Crystal  Space group  Case  Method  Remark  Result
FeMnNi<sub>6</sub>  P4/mmm  -  AM05  -  density of states within about 0.2 eV of the Fermi level 0.820 states/eV per atom; spin polarisation near the Fermi level -33.58 %; largest spin moment on one atom 3.181 μB
CoNiRuSi<sub>6</sub>  I4mm  -  GGA-PBEsol  -  density of states within about 0.2 eV of the Fermi level 0.372 states/eV per atom
SiTi  Cmmm  [001] axis strained uniaxially by -1.2%  WC  -  density of states within about 0.2 eV of the Fermi level 0.569 states/eV per atom; mean Fermi velocity 4.588 10⁵ m/s
CuIn  P-3m1  -  r²SCAN  -  density of states within about 0.2 eV of the Fermi level 0.338 states/eV per atom
LaLiGa3  I-4m2  -  GGA-PBEsol  -  density of states within about 0.2 eV of the Fermi level 0.300 states/eV per atom
InP  P6<sub>3</sub>/mmc  -  GGA-PBE  -  density of states within about 0.2 eV of the Fermi level 0.366 states/eV per atom; mean Fermi velocity 6.510 10⁵ m/s; energy relative to the zinc blende structure 303.9 meV/atom
C<sub>2</sub>GeSi<sub>2</sub>Sn  Cm  -  optB88-vdW  -  density of states within about 0.2 eV of the Fermi level 0.064 states/eV per atom
rock-salt InN  Fm-3m  -  rev-vdW-DF2  doubtful  density of states within about 0.2 eV of the Fermi level 0.028 states/eV per atom